Calculated properties

Task: estimate the r2SCAN meta-GGA result for a (110)-oriented CuAl5 surface (Pmmm, orthorhombic) (4.5 Å film).
Answer: workfunction 4.33 eV

Q: What does DFT-LDA give for the (110) surface of MgMnRhPt (F-43m) (6.5 Å film)?
A: The workfunction is 4.68 eV.

Task: estimate the DFT (PBEsol) result for a (10-11) thin film of yttrium disilicide (YSi2) (about 8 Å thick, with Ga for the outermost Si).
Answer: workfunction 4.14 eV

Task: estimate the r2SCAN meta-GGA result for a (101)-oriented tetragonal pentavanadium trisilicide surface (10.4 Å film).
Answer: workfunction 4.32 eV

Task: estimate the rVV10 result for a two-dimensional structure of HfVSe4 (P21/m, monoclinic) (2 layers).
Answer: workfunction 5.59 eV

Q: What does optPBE-vdW give for a (110)-oriented TiMnCoGe surface (F-43m, cubic) (6.1 Å film)?
A: The workfunction is 4.56 eV.

Task: estimate the rev-vdW-DF2 result for a (100)-oriented IrBiSb surface (P21/c, monoclinic) (6.1 Å film).
Answer: workfunction 4.40 eV

Q: What does DFT (PBEsol) give for a (100)-oriented Lu2Au2In surface (P4/mbm, tetragonal) (7.7 Å film)?
A: The workfunction is 3.76 eV.

Task: estimate the vdW-DF2 result for a (110)-oriented Mg5La4Y surface (P4/mmm, tetragonal) (11.0 Å film).
Answer: workfunction 3.41 eV

Q: What does r2SCAN meta-GGA give for a (110) thin film of Fe5O8 (about 10 Å thick)?
A: The workfunction is 5.39 eV.

Task: estimate the DFT (PBEsol) result for a (11-20)-oriented K2PdNiH6 surface (P-3m1, trigonal) (11.2 Å film).
Answer: workfunction 2.45 eV

Q: What does r2SCAN meta-GGA give for a (100)-oriented SrPd2InSn surface (P4/nmm, tetragonal) (9.3 Å film)?
A: The workfunction is 3.78 eV.